Computed values

Q: What does DFT (PBEsol) give for CoCu5 (space group P2/m)?
A: The net moment is 0.22 μB per atom.

Q: What does PET-OMat-S (machine-learned potential) give for orthorhombic InSnBi (space group Fddd) (remark: without LO-TO splitting)?
A: The top optical phonon is 91 cm⁻¹.

Q: What does r2SCAN meta-GGA give for rhombohedral Co2Al2Cu (space group R3m)?
A: The density of states within about 0.2 eV of the Fermi level is 0.427 states/eV per atom, the spin polarisation near the Fermi level is -24.00 % and the largest spin moment on one atom is 1.585 μB.

Task: estimate the HSE06 hybrid DFT result for YP5 (space group P21/m) (+2% uniaxial strain along [100]).
Answer: longest distance from P to its first shell of neighbours 2.199 Å and mean transverse strain -0.325 %

Q: What does TPSS give for orthorhombic ordered Sn0.5Ge0.5O2 (space group Cmmm)?
A: The volume is 10.9 Å³ per atom.

Task: estimate the DFT (PBEsol) result for hexagonal MgGe2 (space group P6/mmm).
Answer: density of states within about 0.2 eV of the Fermi level 0.407 states/eV per atom, mean Fermi velocity 11.23 10⁵ m/s and energy relative to the R-3m structure 81.79 meV/atom

Q: What does PET-OMat-S (machine-learned potential) give for orthorhombic Zr3TiNb2Ge4 (space group Amm2) (+2.25% shear strain between [001] and [010])?
A: The energy relative to the unstrained cell is 1.973 meV/atom and the shear stress is 1.544 GPa.

Q: What does PBEsol+DMFT give for orthorhombic SrMn3O4 (space group Cmmm)?
A: The largest lasting moment of a d shell in the paramagnet is 4.768 μB and the largest instantaneous moment of a d shell is 4.792 μB.

Q: What does PET-OMAD-S (machine-learned potential) give for BaCaTe2 (space group P4/mmm)?
A: The shear modulus (Hill average) is 19.77 GPa, the Young's modulus (Hill average) is 50.32 GPa, the elastic constant C11 is 62.02 GPa, the elastic constant C12 is 36.78 GPa, the elastic constant C13 is 12.10 GPa and the elastic constant C33 is 86.32 GPa.

Q: What does r2SCAN meta-GGA give for hexagonal TiCoSn (space group P-62m)?
A: The density is 7.948 g/cm³, the mean distance to the nearest neighbour is 2.623 Å, the lattice constant a is 7.126 Å, the lattice constant c is 3.214 Å and the mean distance from the Ti site to its 11 nearest neighbours is 2.836 Å.

Task: estimate the DFT-LDA result for hexagonal LiS (space group P6_3/mmc).
Answer: hole mass (harmonic mean over directions) 0.855 m_e

Q: What does HSE06 hybrid DFT give for MgTl2CdF6 (space group P4/mmm) (at 12 GPa)?
A: The change in volume is -12.11 %.

Task: estimate the r2SCAN meta-GGA result for cubic PuRh3 (space group Pm-3m).
Answer: density of states within about 0.2 eV of the Fermi level 2.516 states/eV per atom and mean Fermi velocity 1.727 10⁵ m/s

Task: estimate the SCAN result for monoclinic SrLaSn4 (space group P2/m).
Answer: theoretical band gap 0.00 eV

Q: What does HSE06 hybrid DFT give for SrZrO3 (space group Cmcm) (+1.8% shear strain between [100] and [001])?
A: The theoretical smallest direct gap is 5.103 eV, the energy relative to the unstrained cell is 1.251 meV/atom and the shear stress is 1.607 GPa.

Q: What does HSE06 hybrid DFT give for monoclinic NaScAs2O7 (space group C2) (+2% biaxial strain in the (001) plane, other dimensions held)?
A: The theoretical smallest direct gap is 5.637 eV, the energy relative to the unstrained cell is 6.042 meV/atom and the mean in-plane stress, positive in tension is 3.926 GPa.

Task: estimate the DFT-LDA result for rhombohedral BaCrF6 (space group R-3m) (spins ferromagnetic).
Answer: net moment 0.25 μB per atom

Task: estimate the rev-vdW-DF2 result for SOCl2 (space group P21/c) (at 4 GPa) (remark: doubtful).
Answer: hole mass (harmonic mean over directions) 2.642 m_e

Task: estimate the r²SCAN+D3(BJ) result for beta-V2O5 (space group P2_1/m) (+3% uniaxial strain along [010], other dimensions held).
Answer: mean distance to the nearest neighbour 1.711 Å, shortest distance from O to its first shell of neighbours 1.576 Å and longest distance from O to its first shell of neighbours 1.912 Å

Q: What does DFT (PBEsol) give for Ag3BrI2 (space group Imm2) (remark: without LO-TO splitting)?
A: The top optical phonon is 135 cm⁻¹.

Q: What does PET-OMat-S (machine-learned potential) give for cubic Pd7Cd (space group Fm-3m) (+1.2% biaxial strain in the (110) plane)?
A: The volume is 16.0 Å³ per atom.

Q: What does r2SCAN meta-GGA give for orthorhombic Co5Ga6 (space group Immm) (+2% uniaxial strain along [100]) (remark: doubtful: the average over energy may be far from the value at the Fermi level itself, and can even change the other way)?
A: The density of states within about 0.4 eV of the Fermi level is 0.472 states/eV per atom.

Task: estimate the DFT (PBEsol) result for orthorhombic Ir3Fe3Pt (space group Cmcm).
Answer: volume 13.0 Å³ per atom

Q: What does HISS give for C16H24Cl2N2O4 (space group P-1) (-1% biaxial strain in the (001) plane)?
A: The theoretical band gap is 2.95 eV.